{"formula": "α-aluminum(III) oxide", "sg": "R-3c", "case": "complex of a Ge-for-Al substitution and a Cl-for-O substitution, ground-state configuration in each charge state", "xc": "r²SCAN", "remark": "not checked against measurements", "lowest principal value of the elastic dipole tensor for q = -2, E_F = E_VBM (positive = expansive) [eV]": 32.2, "second-largest principal value of the elastic dipole tensor P_ij at q = -2 with the Fermi level at the valence band edge (positive sign for expansion) [eV]": 54.6, "elastic dipole tensor, max. principal value (q = -2, E_F at VBM, > 0 for expansion) [eV]": 62.2}
{"formula": "MgO", "sg": "Fm-3m", "case": "Al on Mg's site next to N on O's site, charge +1, spin 1/2, about C2v symmetry, nucleus: O with 6 Mg at 2.09 to 2.11 Å, 3.06 Å from the atom with the most spin, mean of 4 alike", "xc": "PBEsol on HSE06 geometries", "¹⁷O isotropic hyperfine coupling constant [MHz]": 0.15, "A_dip(¹⁷O) (A∥ = A_iso + 2A_dip) [MHz]": -1.79, "¹⁷O NQCC [MHz]": 0.14, "net spin within the atom's Voronoi cell [electrons]": 0.009}
{"formula": "decomposition HCOOH* → HCO* + OH* at 1.3 (Cp) nm⁻² precoverage on Rh(111)", "case": "surface cell area 1.57 nm²", "xc": "harmonic transition-state theory on rev-vdW-DF2", "remark": "this method missed its lab check on clean surfaces' barriers; any barrier to entering the layer is left out", "log10(reaction probability per collision from the gas) at 300 °C, site blocking by the layer ignored": -1.0}
{"formula": "RhCl(CO)2* ⟶ RhCl(CO)* + CO* on Al/Rh-terminated RhAl(110) with a CH3 areal density of 5.9 per nm²", "case": "surface cell area 1.01 nm²", "xc": "rev-vdW-DF2", "remark": "this method missed its lab check on clean surfaces' barriers", "E_TS(covered) − E_TS(clean), both relative to the gas phase [eV]": 0.83}
{"formula": "wurtzite gallium mononitride", "sg": "P63mc", "case": "complex of a vacancy on the N sublattice and a Mn-for-Ga substitution, charge +1, spin 2, about Cs symmetry, nucleus: Mn with 3 N at 1.92 to 1.93 Å, part of the defect and with the most spin", "xc": "PBEsol on HSE06 geometries", "net spin within the atom's Voronoi cell [electrons]": 3.542}
{"formula": "bilayer of a-Al2O3 on top of a-SiO2", "case": "O atom (bonded to 2 Si at 1.61 to 1.62 Å with an angle of 122°; 3.4 Å from the defect's centre; 1.7 Å into the amorphous SiO2 from the interface) at interstitial H (charge -1; 3.8 Å into the amorphous SiO2 from the interface) in a stack", "xc": "PBEsol ΔSCF on HSE06 geometries", "remark": "atoms' shifts narrowly missed their lab check; one small model of the interface; atoms move off their sites; includes this model's interface dipole; not converged with the cell's size", "O 1s chemical shift from the average binding energy in the bulk-like region of the amorphous Al2O3 in the absence of the defect [eV]": -0.42, "initial-state component of the O 1s binding-energy shift, referenced to the average peak position inside the pristine a-Al2O3 [eV]": -0.94}
{"formula": "dissociation of adsorbed (CH3)3CNH2 into adsorbed CH3C(CH2)(CH3)NH2 and H on C2H5-precovered Ru(0001) (4.9 C2H5 per nm²)", "case": "surface cell area 1.02 nm²", "xc": "RPBE//rev-vdW-DF2", "remark": "the layer has a lower arrangement that the search missed; the layer rearranges into a higher form than its reference, and a lower one may exist; the search may have missed a lower arrangement of the layer", "E_TS(covered) − E_TS(clean), both relative to the gas phase [eV]": 1.72}
{"formula": "α-cristobalite SiO2(101) with a single-silanol density of 4.9 nm⁻²", "case": "band of the antisymmetric Si-N stretch of N bonded to two C and Si (mixed with the symmetric N-C stretch of CH3 bonded to N; one mode per cell) at the reacting site after the step O-SiMe3* + SiH(NMe2)3 → O-SiH(NMe2)2* + SiMe3(NMe2) (earlier: SiMe3(NMe2) binds at O-H and loses NMe2 as HNMe2), cell area 1.6 nm²", "xc": "r2SCAN+rVV10", "remark": "the product may have lower forms; less sure, as it couples to atoms that were held", "share of the assigned vibration in the band [%]": 47}